Computed values

formula	space group	functional	remark	formation energy [eV/atom]
Ag2Ca4CN	Amm2, #38	r2SCAN+rVV10	doubtful: it includes the strain energy of another functional's geometry	-0.27
Ca2LaYGa4SiGe3	Cm	MACE-MPA-0 (machine-learned potential)	-	-0.59
As2Sb2Te2Se	P2_1/m, #11	PET-MAD-S 1.6 (machine-learned potential)	doubtful: it includes the strain energy of another functional's geometry	-0.02
Ba2SiS4	P21/m	MACE-MPA-0 (machine-learned potential)	-	-1.64
ordered Ta0.75Nb0.25Au2	Immm, #71	r²SCAN	-	-0.09
Na2MgSnSe4	I-4	PET-OMAD-S (machine-learned potential)	-	-0.86
Ga6S6TeSe2	C2/m, #12	r2SCAN+D3(BJ)	doubtful: it includes the strain energy of another functional's geometry	-0.61
MoKRbCl4Br2	C2, #5	DFT-LDA	doubtful: it includes the strain energy of another functional's geometry	-1.54